Simulation summary

Crystal & Space group & Functional & ΔE$_f$ [eV/atom] \\
\hline
trigonal Au$_4$Ca$_3$Sr & #156 & PET-OMat-S (machine-learned potential) & -0.6 \\
Cs2Rh2NiS4 & Cm & r2SCAN & -0.9 \\
rhombohedral Cr$_2$FeO$_6$Sn & #146 & PBEsol & -1.7 \\
Ba2Pt2Pd2As3 & I-4m2 & r2SCAN & -0.9 \\